Computed values

Formula & Space group & Theory & Optical dielectric constant & Minimum optical phonon frequency at q = 0 [1/cm] & max. Gamma-point phonon frequency (incl. LO/TO splitting) [1/cm] \\
\hline
Rb2PtF6 & P-3m1 & r²SCAN0 & 2.26 & 75 & 632 \\